Q: What does DFT-r2SCAN give for triclinic Ba2Sr2Ti2Te7Se (space group P1, No. 1) (under an applied pressure of 2 GPa)?
A: The lowest ω_opt(Γ) (< 0 if imaginary) is 28.92 1/cm.

Q: What does DFT-PBEsol give for Zr4PdAg (space group P4/mmm)?
A: The lowest ω_opt(Γ) (< 0 if imaginary) is 79.82 1/cm.

Q: What does DFT-PBEsol give for γ-MoC (space group P-6m2) (+3% biaxial strain in the (10-10) plane, other dimensions held)?
A: The lowest ω_opt(Γ) (< 0 if imaginary) is 446.6 1/cm.

Task: estimate the DFT-PBEsol result for trigonal Pb2CdS2Se (space group P-3m1, No. 164).
Answer: lowest ω_opt(Γ) (< 0 if imaginary) 50.54 1/cm

Q: What does WC give for rhombohedral KYS2 (space group R-3m, No. 166) (+2% (11-20) biaxial strain)?
A: The lowest ω_opt(Γ) (< 0 if imaginary) is 95.00 1/cm.

Q: What does DFT-r2SCAN give for hexagonal Fr6Se2IBr (space group P-6m2, No. 187) (+1% (0001) biaxial strain)?
A: The lowest ω_opt(Γ) (< 0 if imaginary) is -28.91 1/cm, the direction-averaged optical dielectric constant is 3.134 and the directionally averaged long-wavelength refractive index is 1.770.

Task: estimate the DFT-r2SCAN result for orthorhombic Ta7Mo (space group Cmmm, No. 65) (-1.6% (010) biaxial strain).
Answer: lowest ω_opt(Γ) (< 0 if imaginary) 96.45 1/cm

Q: What does DFT-r2SCAN give for tetragonal ScZr2Al (space group I-4m2, No. 119)?
A: The lowest ω_opt(Γ) (< 0 if imaginary) is 117.1 1/cm, the phonon-induced electrical resistivity parallel to the basal plane at 300 K is 82.25 micro-ohm cm, the phonon-induced electrical resistivity in the c direction at 300 K is 64.17 micro-ohm cm, the EPC constant λ is 0.355 and the electronic mean free path at T = 300 K is 4.262 nm.

Q: What does DFT-r2SCAN give for tetragonal Al5P4As (space group I-4m2, No. 119) (under an applied pressure of 4 GPa)?
A: The lowest ω_opt(Γ) (< 0 if imaginary) is 92.16 1/cm, the κl,avg (300 K) is 54.79 W/m-K, the lattice contribution to the thermal conductivity normal to the c axis at 300 K is 64.12 W/m-K and the average κL at 300 K (isotopically pure) is 54.79 W/m-K.

Q: What does PET-OMat-S (machine-learned potential) give for tetragonal La2ScAg3 (space group P4/mmm, No. 123)?
A: The lowest ω_opt(Γ) (< 0 if imaginary) is 49.30 1/cm.

Q: What does MACE-MPA-0 (machine-learned potential) give for tetragonal Fe3Cu (space group I4/mmm, No. 139)?
A: The lowest ω_opt(Γ) (< 0 if imaginary) is 136.7 1/cm.

Q: What does DFT-PBEsol give for orthorhombic Na2CuAs (space group Cmcm, No. 63) (+2% [001] uniaxial strain, lateral dimensions fixed)?
A: The lowest ω_opt(Γ) (< 0 if imaginary) is 87.99 1/cm.